With DFT (PBE), we obtain for LaGaSc2O6 [R3] (-3.6% biaxial strain in the (10-10) plane) (remark: doubtful) an energy difference ΔE with respect to the unstrained lattice of 24.86 meV/atom.
With MACE-MPA-0+D3(BJ) (machine-learned potential), we obtain for Ga8SnGeO16 [P-1, No. 2] ((010) in-plane biaxial strain of -2%) an energy difference ΔE with respect to the unstrained lattice of 7.653 meV/atom and an average in-plane stress (tensile positive) of -5.380 GPa.
Calculations on lanthanum lutetium scandium oxide (La4LuSc3O12) [P-1, No. 2] (sheared by +4.5% between the [010] and [100] axes) with DFT (PBEsol) yield an energy difference ΔE with respect to the unstrained lattice of 6.791 meV/atom and a τ of 3.588 GPa.
With GFN1-xTB (tight binding), we obtain for CrTi2VC4 [C2/m] (-0.8% biaxial strain in the (100) plane) an energy difference ΔE with respect to the unstrained lattice of 0.692 meV/atom and an average in-plane stress (tensile positive) of -3.390 GPa.
Calculations on AgAuCu3Al5 intermetallic [Cm, No. 8] ((100) in-plane biaxial strain of -1%) with PET-OMat-S (machine-learned potential) yield an energy difference ΔE with respect to the unstrained lattice of 1.719 meV/atom and an average in-plane stress (tensile positive) of -1.779 GPa.
With DFT (PBE), we obtain for Ag2PdP2O7 [C2/c, No. 15] ((010) in-plane biaxial strain of +1%) an energy difference ΔE with respect to the unstrained lattice of 0.570 meV/atom and an average in-plane stress (tensile positive) of 0.764 GPa.
With DFT (PBEsol), we obtain for ordered W0.5Mo0.5O3 [Cmcm, No. 63] ((001) in-plane biaxial strain of -3%) (remark: doubtful) an energy difference ΔE with respect to the unstrained lattice of 30.93 meV/atom and an average in-plane stress (tensile positive) of -12.55 GPa.
Calculations on tungsten molybdenum silicide (W2MoSi6) [Fmmm, No. 69] (uniaxial strain ε = -0.75% along [001]) with MACE-MPA-0 (machine-learned potential) yield an energy difference ΔE with respect to the unstrained lattice of 1.321 meV/atom and a longitudinal stress in uniaxial tension (+) or compression (−) of -4.171 GPa.
With PET-OMat-S (machine-learned potential), we obtain for AlHf2VO8 [I-4] (+2.4% biaxial strain in the (001) plane) an energy difference ΔE with respect to the unstrained lattice of 15.90 meV/atom and an average in-plane stress (tensile positive) of 9.774 GPa.
Calculations on Cu2PdSn intermetallic [P2_1/m, No. 11] ((001) in-plane biaxial strain of +0.5%) with PET-OMAD-S (machine-learned potential) yield an energy difference ΔE with respect to the unstrained lattice of 0.340 meV/atom and an average in-plane stress (tensile positive) of 0.764 GPa.
With MACE-MPA-0 (machine-learned potential), we obtain for orthorhombic PtSi [Pnma] (+2.4% biaxial strain in the (001) plane, other dimensions held) an energy difference ΔE with respect to the unstrained lattice of 20.07 meV/atom and an average in-plane stress (tensile positive) of 8.156 GPa.
With DFT-LDA, we obtain for MgGeN2 [P3m1, No. 156] (uniaxial strain ε = +3% along [0001]) an energy difference ΔE with respect to the unstrained lattice of 8.797 meV/atom and a longitudinal stress in uniaxial tension (+) or compression (−) of 8.017 GPa.
With TPSS, we obtain for Ga2Al2Sb3P [P3m1, No. 156] ((0001) in-plane biaxial strain of +1.5%) (remark: doubtful: it includes the strain energy of another functional's geometry) an energy difference ΔE with respect to the unstrained lattice of 0.313 meV/atom.
Calculations on ScAlO3 [Cm] (+1.5% biaxial strain in the (100) plane, other dimensions held) with DFT (PBEsol) yield an energy difference ΔE with respect to the unstrained lattice of 4.794 meV/atom and an average in-plane stress (tensile positive) of 4.927 GPa.
Calculations on HfTi3O8 [C222] (+3% biaxial strain in the (100) plane) with GFN1-xTB (tight binding) yield an energy difference ΔE with respect to the unstrained lattice of 10.74 meV/atom and an average in-plane stress (tensile positive) of 5.226 GPa.
With MACE-MPA-0 (machine-learned potential), we obtain for hafnium titanium niobium nitride (Hf2TiNb2N5) [Immm, No. 71] (ε_biax = +2.25% in the (010) plane, all other strains zero) an energy difference ΔE with respect to the unstrained lattice of 18.64 meV/atom and an average in-plane stress (tensile positive) of 11.51 GPa.
With MACE-MPA-0+D3(BJ) (machine-learned potential), we obtain for ZrSiO4 [P4/nbm] (+1.5% shear strain between [100] and [001]) an energy difference ΔE with respect to the unstrained lattice of 0.645 meV/atom and a τ of 1.386 GPa.
Calculations on MoSeTe [P-3m1, No. 164] (ε_biax = -3.6% in the (0001) plane, all other strains zero) with DFT-LDA yield an energy difference ΔE with respect to the unstrained lattice of 40.46 meV/atom and an average in-plane stress (tensile positive) of -8.796 GPa.
With DFT-LDA, we obtain for cadmium chloride (CdCl2) [R-3m, No. 166] (uniaxial strain ε = -2% along [11-20]) an energy difference ΔE with respect to the unstrained lattice of 1.697 meV/atom and a longitudinal stress in uniaxial tension (+) or compression (−) of -1.044 GPa.
Calculations on indium gallium aluminum phosphide (In2Ga2AlP5) [Cm, No. 8] (ε_biax = +2% in the (010) plane, all other strains zero) with GFN1-xTB (tight binding) yield an energy difference ΔE with respect to the unstrained lattice of 9.368 meV/atom and an average in-plane stress (tensile positive) of 3.067 GPa.
With DFT (PBEsol), we obtain for barium strontium hafnium oxide (BaSrHf2O6) [P4/mmm, No. 123] ((001) in-plane biaxial strain of +1.5%) (remark: doubtful) an energy difference ΔE with respect to the unstrained lattice of 7.278 meV/atom.
With MEAM (force field), we obtain for CuCo3 intermetallic [P-6m2, No. 187] (sheared by +3.38% between the [1-100] and [0001] axes) an energy difference ΔE with respect to the unstrained lattice of 2.694 meV/atom and a τ of 2.255 GPa.
Calculations on a freestanding sheet of lead oxide (PbO) (+1% uniaxial strain along the shortest lattice vector) with rev-vdW-DF2 yield an energy difference ΔE with respect to the unstrained lattice of 0.548 meV/atom and a uniaxial membrane stress (negative in compression) of 0.504 N/m.
Calculations on ZrGeO4 [I-4m2] (+3% biaxial strain in the (110) plane, other dimensions held) with rigid-ion Morse (force field) (remark: doubtful: it relaxed to a cell whose proportions differ from the given one's by over 8%) yield an energy difference ΔE with respect to the unstrained lattice of 29.90 meV/atom and an average in-plane stress (tensile positive) of 12.15 GPa.
Calculations on t-ZrO2 (ε_biax = -3.6% in the (110) plane, all other strains zero) with DFT (PBE) yield an energy difference ΔE with respect to the unstrained lattice of 43.63 meV/atom and an average in-plane stress (tensile positive) of -18.14 GPa.
With PET-MAD-S 1.6 (machine-learned potential), we obtain for ThCr2Si2-type BaRh2As2 [I4/mmm] (+2% uniaxial strain along [100], other dimensions held) an energy difference ΔE with respect to the unstrained lattice of 3.422 meV/atom and a longitudinal stress in uniaxial tension (+) or compression (−) of 2.573 GPa.
Calculations on Ba5In4S7Te4 [Imm2] (+2% biaxial strain in the (001) plane, other dimensions held) with DFT (PBEsol) yield an energy difference ΔE with respect to the unstrained lattice of 6.087 meV/atom and an average in-plane stress (tensile positive) of 1.584 GPa.
With AM05, we obtain for BaFe2S4 [I4/m] (-1% uniaxial strain along [001]) an energy difference ΔE with respect to the unstrained lattice of 1.110 meV/atom and a longitudinal stress in uniaxial tension (+) or compression (−) of -1.818 GPa.
With r2SCAN meta-GGA, we obtain for Si2GeP4 [P2_1/m, No. 11] (uniaxial strain ε = +4.5% along [001]) an energy difference ΔE with respect to the unstrained lattice of 9.818 meV/atom and a longitudinal stress in uniaxial tension (+) or compression (−) of 3.287 GPa.
With GFN1-xTB (tight binding), we obtain for GaAl3PAs3 [Cm, No. 8] (uniaxial strain ε = -0.8% along [010]) an energy difference ΔE with respect to the unstrained lattice of 0.384 meV/atom and a longitudinal stress in uniaxial tension (+) or compression (−) of -0.693 GPa.
With r2SCAN meta-GGA, we obtain for ordered RuGe0.5Si0.5 [P2_1, No. 4] (+1.5% uniaxial deformation along [010], cell otherwise fixed) an energy difference ΔE with respect to the unstrained lattice of 2.659 meV/atom and a longitudinal stress in uniaxial tension (+) or compression (−) of 4.038 GPa.
Calculations on Bi3Te2Se [P3m1] (+1% biaxial strain in the (0001) plane) with GFN1-xTB (tight binding) yield an energy difference ΔE with respect to the unstrained lattice of 0.993 meV/atom and an average in-plane stress (tensile positive) of 0.532 GPa.